Calculated properties

Task: estimate the rev-vdW-DF2 result for Mo(CCHCHCHCHCH)(C6H6) (with cyclic CCHCHCHCHCH) adsorbed on the Mo(321) slab.
Answer: shortest bond from adsorbate Mo to surface Mo 2.58 Å, shortest bond from adsorbate C to surface Mo 2.20 Å, longest C-C bond length within the adsorbate 1.51 Å and longest Mo-C bond length within the adsorbate 2.63 Å